the aqueous conversion of [SrCl(OH)(H2O)5] (pentagonal bipyramidal, singlet) to [SrCl(OH)(H2O)4] (octahedral, singlet), balanced by liquid water by ωB97M-V/SMD//B3LYP-D4 with 12 explicit outer waters and a learned potential's vibrations (remark: not checked against measurements; unsure by about 10 kJ/mol) -> standard Gibbs energy change at 25 °C 7.0 kJ/mol
the aqueous conversion of [Ba(C2H6O7P2)(H2O)6] (distorted capped square antiprismatic, singlet, ligand bound by 1 alcohol OH and 2 phosphoryl O, protonated at coordinated alcohol O and phosphoryl O ×2) to [Ba(C2H6O7P2)(H2O)5] (dodecahedral, singlet, ligand bound by 1 alcohol OH and 2 phosphoryl O, protonated at coordinated alcohol O and phosphoryl O ×2), balanced by liquid water; ligand, in any protonation state: 1-hydroxyethane-1,1-diphosphonate by LC-ωPBE-D3(BJ)/SMD//B3LYP-D4 with no outer waters (remark: not checked against measurements) -> standard Gibbs energy change at 25 °C -3.1 kJ/mol
aqueous conversion of [Pb(C6H5N3)(H2O)4]²⁺ (roughly square pyramidal, singlet, ligand bound by 1 ring N, protonated at ring N) to [Pb(C6H5N3)(H2O)3]²⁺ (seesaw, singlet, ligand bound by 1 ring N, protonated at ring N), balanced by liquid water; ligand, in any protonation state: benzotriazole by LC-ωPBE-D3(BJ)/SMD//B3LYP-D4 with no outer waters (remark: not checked against measurements) -> standard Gibbs energy change at 25 °C -2.1 kJ/mol
the aqueous conversion of [Hf(NH3)(OH)2(H2O)5]²⁺ (dodecahedral, singlet) to [Hf(NH3)(OH)2(H2O)3]²⁺ (octahedral, singlet), balanced by liquid water by r²SCAN-D4/SMD//B3LYP-D4 with no outer waters (remark: not checked against measurements) -> standard Gibbs energy change at 25 °C -4.8 kJ/mol
aqueous conversion of [Zr(C2O4)2(H2O)4] (square antiprismatic, singlet, ligand bound by 4 carboxyl O) to [Zr(C2O4)2(H2O)5] (tricapped trigonal prismatic, singlet, ligand bound by 4 carboxyl O), balanced by liquid water; ligand, in any protonation state: oxalate by r²SCAN-D4/SMD//B3LYP-D4 with no outer waters (remark: not checked against measurements) -> standard Gibbs energy change at 25 °C 29.1 kJ/mol
the aqueous conversion of [TiOCl(H2O)4]⁺ (distorted octahedral, singlet) to [TiCl(OH)2(H2O)3]⁺ (octahedral, singlet), balanced by liquid water by LC-ωPBE-D3(BJ)/SMD//B3LYP-D4 with no outer waters (remark: not checked against measurements) -> standard Gibbs energy change at 25 °C 8.8 kJ/mol
the aqueous conversion of [MoO2(C4H4O6)(OH)(H2O)]⁻ (distorted octahedral, singlet, ligand bound by 1 alcohol O and 1 carboxyl O, protonated at alcohol O and carboxyl O) to [MoO2(C4H4O6)(OH)]⁻ (square pyramidal, singlet, ligand bound by 1 alcohol O and 1 carboxyl O, protonated at alcohol O and carboxyl O), balanced by liquid water; ligand, in any protonation state: L-tartrate by r²SCAN-D4/SMD//B3LYP-D4 with no outer waters (remark: not checked against measurements) -> standard Gibbs energy change at 25 °C -4.2 kJ/mol
aqueous conversion of [Co(C5H7O2)(H2O)4]⁺ (octahedral, quartet, ligand bound by 2 carbonyl O) to [Co(C5H7O2)(H2O)3]⁺ (trigonal bipyramidal, quartet, ligand bound by 2 carbonyl O), balanced by liquid water; ligand, in any protonation state: acetylacetonate by r²SCAN-D4/SMD//B3LYP-D4 with no outer waters (remark: not checked against measurements) -> standard Gibbs energy change at 25 °C 12.0 kJ/mol
aqueous conversion of [Ru(C6H15NO3)(H2O)3]³⁺ (octahedral, doublet, ligand bound by 2 alcohol OH and 1 amine N, protonated at alcohol O and coordinated alcohol O ×2) to [Ru(C6H16NO3)(OH)(H2O)4]³⁺ (octahedral, doublet, ligand bound by 1 alcohol OH, protonated at alcohol O ×2, amine N and coordinated alcohol O), balanced by liquid water; ligand, in any protonation state: triethanolamine by ωB97M-V/SMD//B3LYP-D4 with 12 explicit outer waters and a learned potential's vibrations (remark: not checked against measurements; unsure by about 10 kJ/mol) -> standard Gibbs energy change at 25 °C 42.0 kJ/mol
aqueous conversion of [Pb(NH2OH)2(H2O)3]²⁺ (roughly square pyramidal, singlet, ligand bound by 1 O on N and 1 amine N, protonated at O on N and amine N) to [Pb(NH2OH)2(H2O)2]²⁺ (seesaw, singlet, ligand bound by 1 O on N and 1 amine N, protonated at O on N and amine N), balanced by liquid water; ligand, in any protonation state: hydroxylamine by PBE0-D3(BJ)/SMD//B3LYP-D4 with no outer waters (remark: not checked against measurements) -> standard Gibbs energy change at 25 °C -3.0 kJ/mol
aqueous conversion of [FeCl(OH)(H2O)4] (octahedral, quintet) to [FeCl(OH)(H2O)3] (trigonal bipyramidal, quintet), liquid water as the balancing species by ωB97M-V/SMD//B3LYP-D4 with 12 explicit outer waters and a learned potential's vibrations (remark: not checked against measurements; unsure by about 10 kJ/mol) -> standard Gibbs energy change at 25 °C 15.0 kJ/mol
aqueous conversion of [Cu(CHO2)(H2O)3] (tetrahedral, singlet, ligand bound by 1 carboxyl O) to [Cu(CHO2)(H2O)] (linear, singlet, ligand bound by 1 carboxyl O), balanced by liquid water; ligand, in any protonation state: formate by ωB97M-V/SMD//B3LYP-D4 with 12 explicit outer waters and a learned potential's vibrations (remark: not checked against measurements; unsure by about 10 kJ/mol) -> standard Gibbs energy change at 25 °C 1.0 kJ/mol